Computed values

PBEsol on rescaled r²SCAN geometries run on NbAs (space group I4₁md), freestanding 1.13-nm-thick (112)-oriented thin film, thickness: 10 atomic layers, surfaces: nonequivalent, top termination: Nb (remark: functionals differ widely on its moments) finished: electronic density of states at the Fermi energy, N(EF) = 0.664 states/(eV atom)
DFT (PBEsol) run on CoAl (space group Pm3̄m), freestanding 1.2-nm-thick (110)-oriented thin film, 6 layers of atoms, upper face decorated with ordered hydrogen adatoms at an areal density of 8.9 nm⁻² finished: density of states at the Fermi energy per conductor atom = 0.399 states/(eV atom)
LDA on PBEsol geometries run on NiSi (space group Pnma), O atoms randomly occupying interstitial sites, 3.1 for every 100 atomic sites of the perfect crystal (remark: a cell changed shape, which a film might not allow) finished: electronic density of states at the Fermi energy, N(EF) = 0.28 states/(eV atom)
LDA on PBEsol geometries run on structurally amorphous W₈₀O₂₀, quenched from the melt (remark: a learned potential made the glass) finished: Fermi-level density of states = 0.61 states/(eV atom)
RPBE on rescaled r²SCAN geometries run on MoSi2 (space group I4/mmm), free-standing 1.81 nm thick (110) film, 8 atomic layers, with 5.6 O atoms/nm² adsorbed in an ordered layer on the top face finished: density of states at the Fermi energy per conductor atom = 0.274 states/(eV atom)
LDA on PBEsol geometries run on Ir (space group Fm3̄m), H atoms randomly occupying interstitial sites, 5.8 for every 100 atomic sites of the perfect crystal finished: electronic density of states at the Fermi energy, N(EF) = 0.84 states/(eV atom)
DFT (PBEsol) run on PtSi (space group Pnma), antisite disorder, long-range order parameter 0.76, where 1 is ordered and 0 random (remark: the perfect host distorts too; the lattice partly rebuilt itself on relaxing; a cell changed shape, which a film might not allow) finished: electronic density of states at the Fermi energy, N(EF) = 0.27 states/(eV atom), E − E_perfect per atom = 0.165 eV/atom
r²SCAN on PBEsol geometries run on structurally amorphous Mo₆₀Si₁₅N₂₅, quenched from the melt (remark: a learned potential made the glass) finished: Fermi-level density of states = 0.53 states/(eV atom)
r²SCAN on rescaled PBEsol geometries run on Co (space group P6₃/mmc), freestanding 0.79-nm-thick (0001)-oriented thin film, 4 monolayers (remark: a lower magnetic state may have been missed) finished: electronic density of states at the Fermi energy, N(EF) = 0.445 states/(eV atom)
RPBE on rescaled r²SCAN geometries run on WC (space group P6̄m2), free-standing [0001] NW (diameter 1.06 nm), 24 atoms per unit cell, composition W₁₂C₁₂ (remark: functionals differ widely on its moments) finished: electronic density of states at the Fermi energy, N(EF) = 0.642 states/(eV atom)
DFT (PBEsol) run on Al5W (space group P6322), antisite disorder, long-range order parameter 0.74, where 1 is ordered and 0 random finished: electronic density of states at the Fermi energy, N(EF) = 0.34 states/(eV atom), E − E_perfect per atom = 0.082 eV/atom
RPBE on rescaled r²SCAN geometries run on ZrN (space group Fm-3m), free-standing 0.63 nm diameter [100] nanowire, 12 atoms per repeat, as Zr6N6 finished: electronic density of states at the Fermi energy, N(EF) = 0.387 states/(eV atom)